First-principles data

| Formula | Case | Theory | Remark | Imaginary vibrational frequency of N in the fixed host (lowest of three modes) [cm⁻¹] | Vibrational frequency of N in the fixed host (middle of three modes) [cm⁻¹] | Vibrational frequency of N in the fixed host (highest of three modes) [cm⁻¹] |
|---|---|---|---|---|---|---|
| one additional N atom incorporated in an amorphous W2N matrix | in one cell, at the highest saddle of the easiest endless path, with nearby atoms W 1.91, W 1.92, W 2.00 Å away | r2SCAN | a learned potential made the glass | 280 | 533 | 878 |
| an extra N atom in amorphous TaN | in one cell, at the highest saddle of the easiest endless path, with nearby atoms Ta 1.93, Ta 1.97, Ta 1.98 Å away | r2SCAN | a learned potential made the glass | 288 | 740 | 844 |